DFT results

(101) surface of α-cristobalite SiO2 with 4.9 Q³ silanols/nm², band of the Si-O stretch of O bonded to Hf and Si (mixed with the Hf-O stretch of O bonded to Hf and Si; one mode per cell) at the reacting site before the step Hf-O-H* + TiCl4 → Hf-O-TiCl3* + HCl (earlier: HfCl4 binds at O-H and loses Cl as HCl, then H2O replaces the grafted group's Cl with OH, releasing HCl (three times)), 1.6 nm² per periodic cell
functional: r²SCAN+rVV10
avg. bond length (stretching bonds): 1.608 Å
interatomic force constant along the bond axis, from the Cartesian Hessian: 26.6 eV/Å²
portion of the band attributable to the stated motion: 48 %